Simulation summary

[DFT (r2SCAN)] Cu5Zn intermetallic (Cmmm): average volume per atom = 11.8 Å^3/atom
[r²SCAN+rVV10] SbAs2P (R3m): electronic DOS at the Fermi energy = 0.087 per eV per atom
[DFT (r2SCAN)] ordered CrMnFeGe0.5Si0.5 (P-4m2): intraband plasma frequency = 2.94 eV, v_F,rms = 2.53 ×10⁵ m/s, ρ_0λ product = 15.9 ×10⁻¹⁶ Ω m², smallest intraband plasma frequency = 2.60 eV, maximum plasma frequency = 3.10 eV, resistivity × MFP along the best axis = 13.3 ×10⁻¹⁶ Ω m²
[r²SCAN+rVV10] Ba2InAsO (P21/m): electron effective mass for density of states calculations = 0.48 m0, effective density of states for electrons at T = 300 K = 8.2e+18 per cm³, energy separation between the two lowest conduction bands = 0.30 eV, hole effective mass m_p* = 1.6 m0, m_dh* = 3.2 m0, effective density of states for holes at T = 300 K = 1.4e+20 per cm³
[r²SCAN+rVV10] Li3Ca3Bi2Sb (lithium calcium bismuth antimonide) (P-62m): magnitude of the Ca quadrupole coupling constant = 1.70 MHz, highest nuclear quadrupole resonance frequency of calcium = 0.363 MHz, main component V_zz of the EFG tensor at Bi = -9.53 ×10²¹ V/m², EFG asymmetry parameter η at the Bi site = 0.00, magnitude of the Bi quadrupole coupling constant = 97.2 MHz, highest nuclear quadrupole resonance frequency of bismuth = 16.2 MHz
[r²SCAN+U] CaBi2FeO6 (calcium bismuth iron oxide) (R3): occupation n_2p per O atom = 5.1, barycentre of the filled part of the O 2p band referenced to the valence band edge E_v = -2.91 eV
[DFT (r2SCAN)] La2ScAg intermetallic (Imm2): main component V_zz of the EFG tensor at Sc = 3.43 ×10²¹ V/m², EFG asymmetry parameter η at the Sc site = 0.26, magnitude of the Sc quadrupole coupling constant = 18.2 MHz, highest nuclear quadrupole resonance frequency of scandium = 3.88 MHz, main component V_zz of the EFG tensor at Ag = 3.95 ×10²¹ V/m², EFG asymmetry parameter η at the Ag site = 0.89
[DFT (r2SCAN)] Pd8In2Sn intermetallic (C2/m), 119Sn Mössbauer spectrum: isomer shift (IS) at the Sn site relative to CaSnO3 or SnO2 = 1.52 mm/s, quadrupolar splitting for Sn = 0.62 mm/s, main component V_zz of the EFG tensor at Sn = -7.36 ×10²¹ V/m², EFG asymmetry parameter η at the Sn site = 0.35
[hybrid DFT (HSE06)] Sc2Se3 (scandium selenide) (Immm): theoretical band gap = 1.45 eV; vs observed: Sc2Se3 (Fddd): band gap 2.13 eV
[r²SCAN+U+rVV10] NiOBr (P4/nmm): real dielectric function ε_1(633 nm) = -6.5, imaginary part of the dielectric constant at a wavelength of 633 nm = 0.76
[DFT (r2SCAN)] CaEuRh2Sn4 (Amm2): theoretical band-gap energy (incl. SOC) = 0.00 eV
[DFT (r2SCAN)] BaTaH7 (barium tantalum hydride) (P21): average volume of barium atoms by Bader partitioning = 26.6 Å^3, average volume of tantalum atoms by Bader partitioning = 11.3 Å^3, average volume of hydrogen atoms by Bader partitioning = 8.4 Å^3
[DFT (r2SCAN)] Ho2RuB6 (holmium ruthenium boride) (Pbam): holmium 5d density of states at the Fermi energy per eV per holmium atom = 0.19, ruthenium 4d density of states at the Fermi energy per eV per ruthenium atom = 0.15, boron 2p density of states at the Fermi energy per eV per boron atom = 0.033
[DFT (r2SCAN)] Mg3Zn2Sn (P4/mmm): intraband plasma frequency = 8.47 eV, v_F,rms = 12.6 ×10⁵ m/s, ρ_0λ product = 9.23 ×10⁻¹⁶ Ω m², smallest intraband plasma frequency = 7.74 eV, maximum plasma frequency = 8.81 eV, resistivity × MFP along the best axis = 8.79 ×10⁻¹⁶ Ω m²
[DFT (r2SCAN)] Li2CrTi2S6 (C2/m): net magnetic moment μ = 0.00 Bohr magnetons per atom
[DFT (r2SCAN)] Ca2SiS4 (P21/m): average partial charge on calcium by Bader partitioning = 1.56 e, average partial charge on silicon by Bader partitioning = 2.72 e, average partial charge on sulfur by Bader partitioning = -1.46 e
[DFT (r2SCAN)] Sr3Pt2Au (Cmmm): ΔH_f = -0.81 eV/atom
[DFT (r2SCAN)] SrRhPdSn2 intermetallic (P4/nmm): bare intraband plasma frequency ħω_p = 4.32 eV, smallest principal Drude plasma energy ħω_p = 3.37 eV, lowest plasmon energy ħω_pl = 12.29 eV, plasmonic figure of merit −ε′/ε″ at 633 nm = 0.64, solar absorptance α_s (opaque) = 38 %, VLT (10 nm film) = 37 %
[r²SCAN+rVV10] Cd2PCl (I-42d): effective mass of electrons = 0.18 m0
[DFT (r2SCAN)] Ti4GeSbN2 (P-6m2): titanium 3d density of states at the Fermi energy per eV per titanium atom = 1.31, germanium 4s density of states at the Fermi energy per eV per germanium atom = 0.023, germanium 4p density of states at the Fermi energy per eV per germanium atom = 0.29, antimony 5s density of states at the Fermi energy per eV per antimony atom = 0.020, antimony 5p density of states at the Fermi energy per eV per antimony atom = 0.54, nitrogen 2p density of states at the Fermi energy per eV per nitrogen atom = 0.072
[DFT (r2SCAN)] CrFeB2 (chromium iron boride) (Pmc21): μ_0M_s = 1.25 T, P(E_F) = 18 %
[DFT (r2SCAN)] Fe4Rh intermetallic (I4/mmm): average volume of iron atoms by Bader partitioning = 11.5 Å^3, average volume of rhodium atoms by Bader partitioning = 16.2 Å^3
[r²SCAN+U] KUTiO5 (potassium uranium titanium oxide) (C2/c): magnitude of the Ti quadrupole coupling constant = 10.1 MHz, highest nuclear quadrupole resonance frequency of titanium = 2.11 MHz
[DFT (r2SCAN)] CuAuSbTe (R-3m): average volume per atom = 23.8 Å^3/atom